HSE06 + SOC run on double perovskite LiBa₂ReO₆, holes finished: S (300 K, doping 1e+18 cm⁻³) = 776 μV/K, S (300 K, doping 1e+19 cm⁻³) = 578 μV/K, S (300 K, doping 1e+20 cm⁻³) = 380 μV/K, S (300 K, doping 1e+21 cm⁻³) = 189 μV/K
HSE06 + SOC run on Dion–Jacobson RbLaNb₂O₇ (space group Imma, No. 74), holes (remark: The holes are so heavy that they may hop rather than move in bands, which the calculation assumes) finished: S (900 K, doping 1e+18 cm⁻³) = 848 μV/K, S (900 K, doping 1e+19 cm⁻³) = 650 μV/K, S (900 K, doping 1e+20 cm⁻³) = 452 μV/K, S (900 K, doping 1e+21 cm⁻³) = 256 μV/K